DFT results

## BaSi2 (R-3m), fixed CaSi2 cell
r²SCAN+D4 results
remark: doubtful: the cells may differ in a second way, such as a distortion that only some of them made, so their differences needn't come from the stated change
average DOS within approximately ±0.2 eV of the Fermi level: 0.227 states/eV per atom

## CrNbN2 (P4/mmm), +1.6% uniaxial strain along [001]
PBE results
average DOS within approximately ±0.2 eV of the Fermi level: 0.459 states/eV per atom
average electron speed at the Fermi level: 5.953 10⁵ m/s
spin polarisation of the electronic states near the Fermi level: 0.77 %
largest local magnetic moment (spin contribution): 2.326 Bohr magnetons

## ordered Ta0.5Nb0.5Ru3 (P4/mmm), uniaxial [100] strain of +0.75%
r2SCAN results
average DOS within approximately ±0.2 eV of the Fermi level: 1.103 states/eV per atom
longitudinal stress in uniaxial tension (+) or compression (−): 1.855 GPa

## BaLaRu2O6 (Fm-3m)
PBE results
average DOS within approximately ±0.2 eV of the Fermi level: 0.580 states/eV per atom
spin polarisation of the electronic states near the Fermi level: -38.59 %
largest local magnetic moment (spin contribution): 1.112 Bohr magnetons

## Mn2RuCo (Pmmm), fixed Mn2FeCo cell
LDA results
average DOS within approximately ±0.2 eV of the Fermi level: 1.861 states/eV per atom
average electron speed at the Fermi level: 2.431 10⁵ m/s
spin polarisation of the electronic states near the Fermi level: 1.22 %
largest local magnetic moment (spin contribution): 1.005 Bohr magnetons

## CoAl4 (I4/m), uniaxial [001] strain of +1.6%
PBEsol results
average DOS within approximately ±0.2 eV of the Fermi level: 0.475 states/eV per atom
strain-induced change in total energy: 1.654 meV atom⁻¹
longitudinal stress in uniaxial tension (+) or compression (−): 2.371 GPa

## SiGa (I-4m2)
PBEsol results
average DOS within approximately ±0.2 eV of the Fermi level: 0.426 states/eV per atom
average electron speed at the Fermi level: 11.73 10⁵ m/s

## Pt4GeSi3 (Pm), -3.6% biaxial strain in the (100) plane
r2SCAN results
average DOS within approximately ±0.2 eV of the Fermi level: 0.265 states/eV per atom
strain-induced change in total energy: 36.61 meV atom⁻¹
average of the two in-plane principal stresses (tension taken as positive): -10.16 GPa

## BaTiAg2Sb4 (P4mm)
PBEsol results
average DOS within approximately ±0.2 eV of the Fermi level: 0.557 states/eV per atom

## HfNbCSi (R3m)
r2SCAN results
average DOS within approximately ±0.2 eV of the Fermi level: 0.672 states/eV per atom
average electron speed at the Fermi level: 3.592 10⁵ m/s

## Pd5NiGe3 (Amm2)
BLYP results
average DOS within approximately ±0.2 eV of the Fermi level: 0.244 states/eV per atom

## ordered W0.25Mo0.75N (P-6m2)
PBEsol results
average DOS within approximately ±0.2 eV of the Fermi level: 0.358 states/eV per atom

## ordered Sn0.3Si0.7 (I-4m2), uniaxial [001] strain of +1.5%
r2SCAN results
average DOS within approximately ±0.2 eV of the Fermi level: 0.109 states/eV per atom
strain-induced change in total energy: 1.619 meV atom⁻¹
longitudinal stress in uniaxial tension (+) or compression (−): 1.489 GPa

## B1 VC, +2% (001) biaxial strain, out-of-plane dimension fixed
LDA results
average DOS within approximately ±0.2 eV of the Fermi level: 0.566 states/eV per atom
average electron speed at the Fermi level: 4.660 10⁵ m/s
strain-induced change in total energy: 16.24 meV atom⁻¹
average of the two in-plane principal stresses (tension taken as positive): 15.65 GPa

## SrAl2SnO6 (P4/mmm)
PBE results
remark: doubtful
average DOS within approximately ±0.2 eV of the Fermi level: 0.266 states/eV per atom

## Na2VMoO4 (C2/m)
PBEsol results
remark: doubtful
average DOS within approximately ±0.2 eV of the Fermi level: 0.380 states/eV per atom
spin polarisation of the electronic states near the Fermi level: 3.66 %
largest local magnetic moment (spin contribution): 1.293 Bohr magnetons

## AlB2-type YB2, uniaxial [11-20] strain of -3%
r2SCAN results
average DOS within approximately ±0.2 eV of the Fermi level: 0.294 states/eV per atom
average electron speed at the Fermi level: 6.532 10⁵ m/s
strain-induced change in total energy: 13.02 meV atom⁻¹
longitudinal stress in uniaxial tension (+) or compression (−): -11.52 GPa

## NbO2 (I4_1/amd), +3% (001) biaxial strain
WC results
average DOS within approximately ±0.2 eV of the Fermi level: 0.315 states/eV per atom

## WTiSi2 (Pmm2), -1% (001) biaxial strain
r2SCAN results
average DOS within approximately ±0.2 eV of the Fermi level: 0.376 states/eV per atom
average electron speed at the Fermi level: 6.288 10⁵ m/s
strain-induced change in total energy: 3.282 meV atom⁻¹
average of the two in-plane principal stresses (tension taken as positive): -3.542 GPa

## Au4In3Sn (Pmm2), -3.6% axial strain along [001] at fixed cross-section
PBE results
average DOS within approximately ±0.2 eV of the Fermi level: 0.314 states/eV per atom
longitudinal stress in uniaxial tension (+) or compression (−): -4.325 GPa

## fluorite-type PtAl2, +1% (001) biaxial strain
PBEsol results
average DOS within approximately ±0.2 eV of the Fermi level: 0.399 states/eV per atom
average electron speed at the Fermi level: 9.792 10⁵ m/s
strain-induced change in total energy: 1.746 meV atom⁻¹
average of the two in-plane principal stresses (tension taken as positive): 1.636 GPa

## BaSrFeBiO6 (F-43m), uniaxial [110] strain of -0.5%
PBEsol results
remark: not the ground state; doubtful
average DOS within approximately ±0.2 eV of the Fermi level: 0.096 states/eV per atom
spin polarisation of the electronic states near the Fermi level: -75.64 %

## In4N2PSb (Cm), +1% (001) biaxial strain
LDA results
average DOS within approximately ±0.2 eV of the Fermi level: 0.219 states/eV per atom
strain-induced change in total energy: 1.125 meV atom⁻¹
average of the two in-plane principal stresses (tension taken as positive): 0.899 GPa

## MnFePtNi (Cmmm), at a pressure of 1.5 GPa
r2SCAN results
average DOS within approximately ±0.2 eV of the Fermi level: 0.690 states/eV per atom
spin polarisation of the electronic states near the Fermi level: 4.15 %
largest local magnetic moment (spin contribution): 2.921 Bohr magnetons

## CSi3 (R3m)
PBEsol results
average DOS within approximately ±0.2 eV of the Fermi level: 0.218 states/eV per atom
average electron speed at the Fermi level: 7.669 10⁵ m/s

## AuCu3Ge4 (P2/m)
rSCAN results
average DOS within approximately ±0.2 eV of the Fermi level: 0.323 states/eV per atom

## MnCoPtNi (Pmmm), +3% (001) biaxial strain, out-of-plane dimension fixed
PBEsol results
remark: doubtful
average DOS within approximately ±0.2 eV of the Fermi level: 1.205 states/eV per atom
spin polarisation of the electronic states near the Fermi level: -16.14 %
strain-induced change in total energy: 16.52 meV atom⁻¹
average of the two in-plane principal stresses (tension taken as positive): 8.491 GPa

## Mg3Ag4In (R-3m), +1% (0001) biaxial strain
PBEsol results
average DOS within approximately ±0.2 eV of the Fermi level: 0.252 states/eV per atom
strain-induced change in total energy: 1.900 meV atom⁻¹
average of the two in-plane principal stresses (tension taken as positive): 1.677 GPa

## Li4RhH4 (I4/m)
PBEsol results
average DOS within approximately ±0.2 eV of the Fermi level: 0.137 states/eV per atom

## CaCu5 (P6/mmm)
LDA results
average DOS within approximately ±0.2 eV of the Fermi level: 0.431 states/eV per atom

## TiNbRh4 (F-43m)
TPSS results
average DOS within approximately ±0.2 eV of the Fermi level: 1.439 states/eV per atom

## TiTaCoAl (Pmmm)
PBEsol results
average DOS within approximately ±0.2 eV of the Fermi level: 1.049 states/eV per atom
average electron speed at the Fermi level: 3.397 10⁵ m/s